Compound & Symmetry & Case & Functional & N–Mg distance to the 6 nearest Mg neighbors [Å] \\
\hline
MgO & Fm-3m & N on O's site, charge +1, 2 unpaired electrons & DFT-PBEsol & 2.17 \\